Simulation summary

Q: What does PBEsol give for Ni4PtFe5 (P4/mmm, #123)?
A: The net magnetic moment μ is 1.61 μB per atom.

Task: estimate the PBE+U result for EuAsP9 (Cmc21, #36).
Answer: net magnetic moment μ 0.64 μB per atom